Simulation summary

Compound; Functional; Result
orthorhombic BaPd(010) on fcc Au(111); r2SCAN+rVV10; "ideal work of separation 1.61 J/m²; shortest interatomic distance across the interface 2.78 Å; ΔΦ (BaPd relative to Au) -3.07 eV"
rhombohedral Bi2Te2Se(0001)/tetragonal TeO2(110); r2SCAN+rVV10 with HSE06 band edges; "valence band offset of Bi2Te2Se with respect to TeO2 0.501 eV; conduction band offset of Bi2Te2Se with respect to TeO2 -3.33 eV"